Calculated properties

compound & space group & functional & mean atomic volume [Å^3/atom] \\
\hline
Sr2Sn3O8 & C2/m & LAK & 15.2 \\